cubic Co$_{2}$MnSi(110)/cubic Co$_{2}$MnGa(110)
functional: r2SCAN+rVV10
minimum interfacial distance: 2.36 angstrom
contact potential difference (CPD): -0.03 eV

a-SiO$_{2}$/largely crystalline HfO$_{2}$ stack with a dipole layer of 50% Ca/50% Y oxide
functional: r2SCAN
remark: a learned potential made the glass
ΔV$_{th}$: -0.735 V
thickness gain: 2.305 angstrom
ΔE per cation vs. crystalline oxide: -0.374 eV

P4/mmm TiAlN2(001) [rock salt (100)] on R-3c InF3(01-12)
functional: r2SCAN+rVV10
remark: this method failed a lab check: work of separation
separation work: 2.35 J m⁻²

Pnma ZrGe(010) on R-3 MgPdF6(01-12)
functional: r2SCAN+rVV10
minimum interfacial distance: 1.91 angstrom
potential step due to the interface dipole: -4.36 eV

crystalline OsTa/HfSiO$_{4}$, with 4.5 interfacial O atoms per nm²
functional: r2SCAN
remark: a learned potential made the glass; this method failed its lab check
Φ$_{m}$,eff: 4.481 eV

ZnO(0001)/NbPt$_{2}$ interface
functional: r2SCAN
interface energy per unit area: 0.26 J m⁻²

tetragonal VNi$_{3}$(112)/tetragonal KN$_{3}$(101)
functional: r2SCAN+rVV10
remark: this method failed a lab check: work of separation
separation work: 1.05 J m⁻²

crystalline NbTaN2 on amorphous HfO2 with 2 O/nm² between them
functional: r2SCAN with HSE06 band edges
remark: a learned potential made the glass; doubtful
Schottky barrier height for holes: 3.615 eV

cubic ScAl$_{3}$(100)/orthorhombic Mg$_{2}$SiO$_{4}$(101)
functional: r2SCAN+rVV10
minimum interfacial distance: 2.13 angstrom
potential step due to the interface dipole: 2.04 eV

F-43m CuBr(110) on P-4m2 AlInP2(100) [zincblende (110)]
functional: r2SCAN+rVV10
separation work: 1.22 J m⁻²
minimum distance across the interface: 2.18 angstrom
interface dipole barrier: -0.34 eV

Pnma SrH2(011) on F-43m ZnTe(110)
functional: r2SCAN+rVV10
separation work: 0.85 J m⁻²
minimum interfacial distance: 1.64 angstrom
potential step due to the interface dipole: -0.93 eV

Rh(111) on PbF2(110) (fluorite structure)
functional: r2SCAN+rVV10
remark: this method failed a lab check: a work of adhesion's change between two substrates
ideal work of separation (W$_{sep}$): 0.73 J m⁻²
W$_{adh}$ (upper limit 2 × metal surface energy): 0.73 J m⁻²
wetting angle: 137 °

Pm-3m YMg(110) on P63mc AlN(11-20)
functional: r2SCAN+rVV10
remark: this method failed a lab check: work of separation
separation work: 2.01 J m⁻²

InAs(110)/HfSn interface
functional: r2SCAN
interface energy per unit area: 0.22 J m⁻²

Pnma MoGe2(100) on C2/m MgV2O6(10-1)
functional: r2SCAN+rVV10 with HSE06 band edges
remark: this method failed a lab check: a barrier's change between two metals on one substrate
Schottky barrier height for electrons: 0.60 eV
Schottky barrier height for holes: 3.39 eV

monoclinic TaSb$_{2}$(001) contact on cubic ZnSe(100)
functional: r2SCAN+rVV10 with HSE06 band edges
remark: this method failed a lab check: a barrier's change between two metals on one substrate
Schottky barrier height for electrons: 0.85 eV
Schottky barrier height for holes: 1.49 eV

kagome CoSn(0001)/hexagonal SrPd$_{5}$(0001)
functional: r2SCAN+rVV10
separation work: 3.93 J m⁻²
minimum interfacial distance: 2.72 angstrom
contact potential difference (CPD): -0.49 eV

cubic CoSi$_{2}$(111)/cubic GeTe(111)
functional: r2SCAN+rVV10
minimum interfacial distance: 2.37 angstrom
potential step due to the interface dipole: 0.51 eV

GaSb(110)/Y$_{3}$Si$_{5}$ interface
functional: r2SCAN with HSE06 band edges
remark: this method failed a lab check: a barrier's change between two contacts on one III–V crystal; this method failed a lab check: a barrier's change between two nitrides or other such compounds on Si or Ge
Schottky barrier height for electrons: 0.34 eV
Schottky barrier height for holes: 0.20 eV

SiO$_{2}$(001) [I$\bar{4}$2d]/rock-salt LuN(100)
functional: r2SCAN+rVV10
separation work: 3.07 J m⁻²
minimum interfacial distance: 1.78 angstrom
potential step due to the interface dipole: 4.36 eV

VPd2 on AlGaN2(10-10)
functional: r2SCAN
interface energy per unit area: 1.61 J m⁻²

rhombohedral PdCoO$_{2}$(01$\bar{1}$2)/cubic InAs(110)
functional: r2SCAN+rVV10
remark: this method failed a lab check: work of separation
separation work: 1.27 J m⁻²

H-terminated diamond(110)/PdSn$_{3}$ interface
functional: r2SCAN with HSE06 band edges
remark: this method failed its lab check
Schottky barrier height for electrons: 4.87 eV
Schottky barrier height for holes: 0.43 eV

hexagonal TaS$_{2}$(0001)/trigonal ZrSe$_{2}$(0001)
functional: r2SCAN+rVV10
remark: this method failed a lab check: work of separation
separation work: 0.30 J m⁻²

N-terminated diamond(001)/WIr$_{3}$ interface
functional: r2SCAN with HSE06 band edges
remark: this method failed its lab check
Schottky barrier height for electrons: 3.21 eV
Schottky barrier height for holes: 2.09 eV

diamond(001)/CoSi$_{2}$ interface
functional: r2SCAN
interface energy per unit area: 2.94 J m⁻²

6H-SiC(0001)/CuZn interface
functional: r2SCAN with HSE06 band edges
remark: this method failed its lab check
Schottky barrier height for electrons: 1.22 eV
Schottky barrier height for holes: 1.69 eV

orthorhombic SrN$_{6}$(113)/cubic InAs(110) stack
functional: r2SCAN+rVV10 with HSE06 band edges
valence-band offset (SrN$_{6}$ minus InAs): -2.24 eV
conduction-band offset (SrN$_{6}$ minus InAs): 2.38 eV

columbite MgNb$_{2}$O$_{6}$(100)/1:2 ordered perovskite Ba$_{3}$MgNb$_{2}$O$_{9}$(0001) stack
functional: r2SCAN+rVV10 with HSE06 band edges
valence-band offset (MgNb$_{2}$O$_{6}$ minus Ba$_{3}$MgNb$_{2}$O$_{9}$): -0.73 eV
conduction-band offset (MgNb$_{2}$O$_{6}$ minus Ba$_{3}$MgNb$_{2}$O$_{9}$): 0.19 eV

Fm-3m CaF2(110) on P-3m1 SrMg2Sb2(10-11)
functional: r2SCAN+rVV10
separation work: 0.64 J m⁻²
minimum interfacial distance: 1.95 angstrom
potential step due to the interface dipole: -1.59 eV

orthorhombic Gd$_{3}$GaO$_{6}$(110)/tetragonal ZrO$_{2}$(100)
functional: r2SCAN+rVV10
separation work: 2.10 J m⁻²
minimum interfacial distance: 2.10 angstrom
potential step due to the interface dipole: -0.23 eV

BAs(110)/RhGa interface
functional: r2SCAN
interface energy per unit area: 1.38 J m⁻²